First-principles data

compound; symmetry; system; observed; theory; remark; theoretical Eg [eV]
Ti2WAl2; No. 12; +2.4% equibiaxial strain in (001), other strain components zero; -; DFT-r2SCAN; -; 0.00
C6H14N2Te10; No. 2; uniaxial [100] strain of -2.4%; -; HSE06+D3(BJ); -; 1.17
Sc2O3; No. 186; at 12 GPa; Sc2O3 (bixbyite, Ia-3) at ambient pressure: band gap 6.3 eV; DFT-HSE06; -; 3.05
Sc8Te3Se; Amm2; -; -; DFT-PBEsol; -; 0.00
MgCoPb; P4/nmm; -; -; DFT-PBEsol; -; 0.00
Mg2In6N; No. 225; -; -; WC; -; 0.00
HfTaAl; P63/mmc; -; -; DFT-HSE06; -; 0.00
MnNi3Ga2; No. 164; ferromagnetic alignment; -; DFT (LDA); -; 0.00
Ag4TeO4S; No. 198; at 10 GPa; -; DFT-PBEsol; -; 1.31
In2Ga2B4AsP7; No. 1; 17% unlike-species pairs, P1 ordering; -; HLE16; doubtful: a label or description may not fit the structure that was computed; 1.08
TiCoCuZn; No. 216; -; -; LDA (VWN); -; 0.00
Hg3Zn3Se4Te2; No. 8; +1.6% equibiaxial strain in (100), other strain components zero; -; DFT-r2SCAN; -; 0.22
TiV2CN2; No. 139; -; -; DFT-PBEsol; -; 0.00
Ba2Ni2Al; No. 71; -; -; DFT-PBEsol; -; 0.00
cubic perovskite BaTiO3; -; [001], [110] shear strain component = +1.5%; unstrained BaTiO3 (Pm-3m): band gap 3.41 eV (thermal gap from high-temperature equilibrium conductivity (above 600 C), conductivity minimum vs PO2); LDA+SOC; -; 1.69
V2MoTiN4; No. 187; keeping the V2MoCrN4 lattice; -; DFT-r2SCAN; -; 0.00
W2TiS2Se4; No. 156; -; -; HSE12; -; 0.00
Zr3AlN; No. 63; uniaxial [001] strain of +1.5%; -; HSEsol; -; 0.00
Cu2SnTe3; No. 36; +2% equibiaxial strain in (001), other strain components zero; -; DFT-PBEsol; -; 0.00
Ga3PAs2; No. 71; -; -; r²SCAN-L; -; 0.00
LuGa2Al4P7; Imm2; -; -; vdW-DF; -; 1.06
Mn2MoN; No. 166; -; -; DFT-HSE06; not the ground state; 0.00
Al5N3PAs; Imm2; +1% biaxial strain in the (010) plane, other dimensions held; -; DFT-PBEsol; -; 0.00
GaBN2; No. 39; at 4 GPa; -; DFT-HSE06; -; 3.49